Computed values

formula; symmetry; case; functional; result
trigonal Fe7Ir2; P-3m1; -; DFT (r2SCAN); "maximum local magnetic moment 3.06 μB; magnetization 2.22 T; magnitude of the spin polarization at the Fermi level 3 %; energy of the lowest non-ferromagnetic order relative to the ferromagnetic state 131 meV per magnetic atom"
La2FeNiSi2; P-4m2; -; DFT (r2SCAN); enthalpy of formation -0.63 eV atom⁻¹
tetragonal V5Sn2Sb; I4/mcm; -; DFT (r2SCAN); atomic volume 17.9 Å3/atom
MgFe4O7; C2/c; -; hybrid DFT (HSE06); theoretical band gap Eg 4.02 eV
triclinic Cs14(Te3)(PO4)4; P1; (001) surface plane; DFT (r2SCAN); surface energy σ 0.19 J/m²
LuFe4As2; P42/mnm; (211) surface; DFT (r2SCAN); E_vac − EF 4.35 eV
monoclinic Zn3Ta2O8; C2/c; -; DFT (r2SCAN); compression modulus 133 GPa
monoclinic SrAcFeTaO6; Pc; -; r2SCAN+U; "density ρ 8.08 g/cm3; decomposition energy ΔEd (compound minus competing phases) -9 meV/atom"